Calculated properties

We ran r²SCAN+D3(BJ)-ATM on a La$_{2}$RuAlO$_{6}$(11-20) slab [R-3, rhombohedral] (5.5 Å thick layer) and found that its total magnetic moment per atom is 0.3 μ_B/atom. We ran PBEsol on Ti$_{4}$MnBi$_{2}$ [I4/mcm, tetragonal] and found that its total magnetic moment per atom is 0.1 μ_B/atom. When a MgV$_{4}$S$_{8}$(001) slab [F-43m, cubic] (14.6 Å thick layer) is calculated with r2SCAN, the total magnetic moment per atom is 0.5 μ_B/atom. We ran HSE06 on a ZnRhF$_{6}$(10-10) slab [R-3, rhombohedral] (7.2 Å thick layer) and found that its total magnetic moment per atom is 0.1 μ_B/atom. We ran LDA on Ag$_{2}$MnCr$_{2}$S$_{6}$ [C2/m, monoclinic] and found that its total magnetic moment per atom is 0.8 μ_B/atom. We ran r²SCAN+rVV10 on CsTiTe$_{2}$ [C2/c, monoclinic] and found that its total magnetic moment per atom is 0.2 μ_B/atom. We ran HISS on a Cs$_{4}$RhO$_{4}$(010) slab [C2/m, monoclinic] (13.2 Å thick layer) and found that its total magnetic moment per atom is 0.3 μ_B/atom. We ran r2SCAN on a Rb$_{2}$AgNiF$_{6}$(110) slab [Fm-3m, cubic] (11.9 Å thick layer) and found that its total magnetic moment per atom is 0.1 μ_B/atom. When a Co$_{3}$CuAl$_{2}$(11-20) slab [P3m1, trigonal] (6.5 Å thick layer) is calculated with PBEsol, the total magnetic moment per atom is 0.6 μ_B/atom. When La$_{6}$IrRhO$_{14}$ [C2/m, monoclinic] is calculated with PBEsol (remark: doubtful), the total magnetic moment per atom is 0.1 μ_B/atom. When Co2Pt2Cu3 [C2/m] is calculated with PBEsol, the total magnetic moment per atom is 0.5 μ_B/atom. When a MgMnF$_{4}$(110) slab [C2/c, monoclinic] (9.2 Å thick layer) is calculated with HSE06, the total magnetic moment per atom is 0.8 μ_B/atom. When the (11-20) surface of RuCo2Ag [P3m1] (6.6 Å film) is calculated with LDA, the total magnetic moment per atom is 0.9 μ_B/atom. When a La$_{3}$FeC$_{3}$(010) slab [Cmcm, orthorhombic] (10.6 Å thick layer) is calculated with PBEsol, the total magnetic moment per atom is 0.2 μ_B/atom. When a (100) film of TiCo2Al2 (about 11 Å thick) is calculated with HSE06, the total magnetic moment per atom is 0.5 μ_B/atom. When a MnCoZn$_{2}$(100) slab [I4/mmm, tetragonal] (7.3 Å thick layer) is calculated with SOGGA, the total magnetic moment per atom is 1.2 μ_B/atom. When a (110) film of WRu2Si (about 8 Å thick (on the ordered crystal's own axes), with Fe for the outermost Ru) is calculated with r2SCAN, the total magnetic moment per atom is 0.5 μ_B/atom. When YMoO$_{3}$ [Pnma, orthorhombic] is calculated with HSE06 (remark: not the ground state), the total magnetic moment per atom is 0.6 μ_B/atom. When CoPd$_{8}$ [I4/mmm, tetragonal] is calculated with r2SCAN, the total magnetic moment per atom is 0.6 μ_B/atom. We ran HISS on an YCo$_{2}$Zn(11-20) slab [R3m, rhombohedral] (8.0 Å thick layer) and found that its total magnetic moment per atom is 0.8 μ_B/atom. When RbGdO$_{2}$ [R-3m, rhombohedral] is calculated with LDA, the total magnetic moment per atom is 1.8 μ_B/atom. When a PuTe$_{2}$(001) slab [P4/nmm, tetragonal] (8.7 Å thick layer) is calculated with BEEF-vdW, the total magnetic moment per atom is 1.7 μ_B/atom. When the (001) surface of NiTi2O5 [Cmcm] (4.9 Å film) is calculated with LDA+U, the total magnetic moment per atom is 0.2 μ_B/atom. We ran r2SCAN on a DyCuOSe(101) slab [P4/nmm, tetragonal] (3.5 Å thick layer) (remark: not the ground state; doubtful: the cell isn't fully relaxed) and found that its total magnetic moment per atom is 1.2 μ_B/atom.